Relaxed structures from a DFT study of SiH3SiH2SiH2 adsorbed on Sc/Si-terminated ScSi(010) (axes c < a < b)

They can include metastable forms and reference structures, such as a clean host or a free molecule. Learned potentials proposed many of the starting structures, and made any amorphous part.

A slab (H7Sc32Si35), relaxed in rev-vdW-DF2 with the first 32 atoms held:
74
Lattice="10.8048 0 0 -0.896 10.7675 0 0 0 25" pbc="T T F"
Sc 0.619 0.673 6
Sc 6.022 0.673 6
Sc 3.096 3.365 6
Sc 8.499 3.365 6
Sc 0.171 6.057 6
Sc 5.574 6.057 6
Sc 2.648 8.749 6
Sc 8.051 8.749 6
Si 3.321 0.673 6.562
Si 8.723 0.673 6.562
Si 0.395 3.365 6.562
Si 5.798 3.365 6.562
Si 2.873 6.057 6.562
Si 8.275 6.057 6.562
Si -0.053 8.749 6.562
Si 5.35 8.749 6.562
Si 4.559 2.019 8.182
Si 9.961 2.019 8.182
Si 1.634 4.711 8.182
Si 7.036 4.711 8.182
Si 4.111 7.403 8.182
Si 9.514 7.403 8.182
Si 1.186 10.095 8.182
Si 6.588 10.095 8.182
Sc 1.858 2.019 8.744
Sc 7.26 2.019 8.744
Sc 4.335 4.711 8.744
Sc 9.738 4.711 8.744
Sc 1.41 7.403 8.744
Sc 6.812 7.403 8.744
Sc 3.887 10.095 8.744
Sc 9.289 10.095 8.744
Sc 9.946 2.019 10.941
Sc 1.645 4.728 10.934
Sc 7.054 4.704 10.938
Sc 4.108 7.424 10.931
Sc 9.518 7.375 10.932
Sc 1.188 10.09 10.948
Sc 6.561 10.101 10.937
Sc 4.571 2.029 10.957
Si 1.892 2.044 11.464
Si 7.257 2.015 11.535
Si 4.348 4.73 11.469
Si 9.753 4.698 11.522
Si 1.417 7.404 11.513
Si 6.813 7.403 11.47
Si 3.874 10.113 11.542
Si 9.253 10.053 11.452
Si 0.59 0.671 12.94
Si 3.117 3.397 13.067
Si 5.601 6.079 13.101
Si 8.025 8.73 13.129
Si 6.008 0.679 13.201
Si 8.505 3.357 13.181
Si 0.186 6.05 13.158
Si 2.641 8.751 13.158
Sc 8.755 0.644 13.628
Sc 8.274 6.061 13.589
Sc 5.346 8.733 13.589
Sc -0.078 8.766 13.628
Sc 0.453 3.333 13.664
Sc 5.764 3.406 13.663
Sc 2.922 6.029 13.652
Sc 3.208 0.725 13.761
Si 0.917 0.206 15.246
H -0.666 9.529 15.444
H 1.248 3.405 15.584
H 5.431 4.077 15.606
H 3.611 5.908 15.603
Si 2.546 2.532 15.84
H 10.589 0.974 15.928
Si 3.97 4.423 16.003
H 2.158 2.225 17.282
H 4.298 4.772 17.433
